bare W(110), reaction Ru(tmm)(CO)3 → C7H5O3Ru* + H* (by C-H scission; Ru(tmm)(CO)3 = tricarbonyl(trimethylenemethane)ruthenium) at a full inhibitor layer of pyridine (bound by pyridine → C5H4N* + ½ H2; 4.7 per nm²), less one molecule per cell,, 1.48 nm² cell, gas at 10 Pa by transition-state theory on optB88-vdW//r2SCAN+rVV10 (remark: not checked against measurements; from a constrained structure, not a true saddle; the inhibitors move aside, over an unknown barrier; the top may be a constrained point on the way into the layer; with estimated vibrations) → Arrhenius activation energy E_a with the adsorbed state as initial state, T = 250 °C 0.81 eV, log k (base 10, k in s⁻¹) for the surface reaction from the adsorbed state at 250 °C 2.7, log10 of the reverse rate constant in s⁻¹ at 250 °C 1.8, log10 of the reaction probability at 250 °C -8.7
amorphous SiO2 with 4.1 OH per nm², reaction O-H* + MoCl5 → O-MoCl4* + HCl at a full inhibitor layer of (tert-butyl)(dimethylamino)dimethylsilane (bound by SiMe2(tBu)(NMe2) + H* → SiC6H15* + C2H7N; 2.1 per nm²), less one molecule per cell,, 1.45 nm² cell, gas at 10 Pa by transition-state theory on HSE06-D3(BJ)//r2SCAN+rVV10 (remark: not checked against measurements; one patch of a glass that a learned potential made; the slab has a lower form; with estimated vibrations) → Arrhenius activation energy E_a with the adsorbed state as initial state, T = 400 °C 0.94 eV, log k (base 10, k in s⁻¹) for the surface reaction from the adsorbed state at 400 °C 6.2, log10 of the reverse rate constant in s⁻¹ at 400 °C 6.8, E_a,des of the gaseous product at 400 °C (Arrhenius) 0.35 eV, log10(k_des/s⁻¹) of the gaseous product at 400 °C 11.7, log10 of the reaction probability at 400 °C -5.1
amorphous Si3N4 with 4.3×10¹⁴ cm⁻² NH2 and 4.3×10¹⁴ cm⁻² NH, reaction GeH4 → GeH3* + H* (with the H going to the surface's N, opening one of the surface's Si-N bonds), in-plane cell area 1.16 nm², pressure of the gas 10 Pa by transition-state theory on ωB97M-V//r2SCAN+rVV10 (remark: r2SCAN+rVV10 missed its lab check on sticking probabilities; its edge-sharing tetrahedra may be unusually reactive; one patch of a glass that a learned potential made; the slab has a lower form) → Arrhenius activation energy E_a with the adsorbed state as initial state, T = 250 °C 1.29 eV, log k (base 10, k in s⁻¹) for the surface reaction from the adsorbed state at 250 °C -0.2, log10 of the reverse rate constant in s⁻¹ at 250 °C 5.2, log10(r_fwd / s⁻¹) per site at 250 °C, reverse reaction neglected -7.7